PET-OMat-S+D3(BJ) (machine-learned potential) predicts that tetragonal CsLiCoF4 [P4/mmm, #123] (under an applied pressure of 4.5 GPa) has a V/N of 14.9 Å3/atom.